compound, symmetry, case, functional, surface energy [J/m²]
Bi2Mg8Te5(100) surface, I-4m2, -, r2SCAN+rVV10, 0.53
ZrMn2Pd3, P-3m1, (10-11) surface, r²SCAN, 1.70